Computed values

r²SCAN predicts that Ag3PO4 [Pmn21] has a K$_0$ of 74 GPa. r²SCAN gives YAu$_2$In [P6$_3$/mmc, hexagonal] a L* (CIELAB colour) of 74, a redness (a*) of -2, a CIELAB b* (+ yellow, − blue) of 2 and a CIE 1976 a,b chroma of 2. r2SCAN+rVV10 gives Mg$_5$Te$_4$S [P3m1, trigonal] a bulk/shear modulus ratio of 3.05, a longitudinal sound velocity v$_L$ of 4.07 km/s, a shear wave velocity of 1.94 km/s, an average sound velocity of 2.18 km/s, a T$_D$ of 207 K and a minimum lattice contribution to the thermal conductivity of 0.45 W/mK. r²SCAN gives MnRh6Ga [P4/mmm] a number of 4p electrons per gallium atom in filled states of 2.2 and a mean energy of the filled gallium 4p states measured from the Fermi level of -4.02 eV. r²SCAN gives Mn$_2$RhPd$_9$ [P4/mmm, tetragonal] a plasma frequency of 5.17 eV, an RMS Fermi velocity of 4.36 ×10⁵ m/s, a ρ$_{0λ}$ product of 10.6 ×10⁻¹⁶ Ω m², a ħω_p,min of 4.68 eV, a maximum plasma frequency of 5.40 eV and a ρ$_{0λ}$ along the best axis of 9.33 ×10⁻¹⁶ Ω m². HSE06 gives K$_2$Li(NH$_2$)$_3$ [P4$_2$/m, tetragonal] a computed band gap of 3.6 eV. HSE06 gives C$_6$H$_7$BrClN [P$\bar{1}$, triclinic] a computed E$_g$^dir of 4.91 eV and a computed band gap including spin-orbit coupling of 4.71 eV. r²SCAN predicts that TlAlV2O8 [C2/m] has a shear modulus of 48.4 GPa, a Young's modulus E of 124 GPa, a ν of 0.28, a crystal density of 5.07 g/cm^3, a bulk modulus under hydrostatic loading of 86.8 GPa and a universal anisotropy factor A$_U$ of 0.50.